A thin film exposing the (110) face of intermetallic CoNiAl2 (≈10 Å thick, Al → Cu substitution at the outermost Al sites) was studied in GGA-PBE, where its mean distance to the nearest neighbour equals 2.438 Å, its height between the outermost atoms equals 8.146 Å and its distance from a replaced site to the nearest atom of the rest of the film equals 2.489 Å.

Within GGA-PBEsol, a thin film exposing the (111) face of intermetallic MgAg3 (≈7 Å thick, Mg → Cd substitution at the outermost Mg sites) is found to have a mean distance to the nearest neighbour of 2.877 Å, a height between the outermost atoms of 5.099 Å and a distance from a replaced site to the nearest atom of the rest of the film of 2.892 Å.